First-principles data

formula & space group & case & functional & remark & result \\
\hline
InCu5 & P-3m1 & - & TM & doubtful: it includes the strain energy of another functional's geometry & ΔH_f 0.2 eV/atom \\
Zn2NiIr2OsTa2 & #115 & - & DFT (LDA) & - & DOS near E_F (about ±0.2 eV) 0.468 states/eV per atom \\
GeBiSbTe4 & - & atomically thin sheet & MS2 & doubtful & electron affinity (EA) 4.8 eV \\
MgHgSe2 & #59 & - & rev-vdW-DF2 & - & DOS near E_F (about ±0.2 eV) 0.230 states/eV per atom \\
CrSeBr & #12 & spins parallel & LDA+U & - & max. atomic spin moment m_s 3.144 μB \\
Zr2Ni2GeSb & I-42d & - & MACE-MPA-0 (machine-learned potential) & - & Voigt–Reuss–Hill shear modulus 80.09 GPa; isotropic Young's modulus in the Voigt–Reuss–Hill (VRH) scheme 204.8 GPa; elastic modulus C11 261.5 GPa; elastic modulus C12 102.1 GPa; elastic modulus C13 100.6 GPa; elastic modulus C33 257.9 GPa \\
CuCsSe & #194 & - & GW (G0W0 from HSE06) & - & calculated VBM–CBM gap 1.5 eV \\
Ca2Al2Te5 & P-3m1 & - & rev-vdW-DF2 & - & ΔH_f -0.9 eV/atom \\
CBr4N2S3 & #33 & at 3 GPa & DFT (LDA) & - & calculated VBM–CBM gap 1.1 eV \\
C7H5N3O6 & P-1 & - & DFT (LDA) & doubtful: it includes the strain energy of another functional's geometry & ΔH_f -0.3 eV/atom \\
TiAu2Ga & P4/mmm & - & DFT-PBEsol & - & net magnetization 0.2 μB/atom \\
SrPdSn2 & Pnma & on the lattice of BaPdSn2 & DFT-r2SCAN & - & nearest-neighbor distance averaged over all atoms 2.916 Å; average of the 17 shortest interatomic distances from the Sr site 3.734 Å \\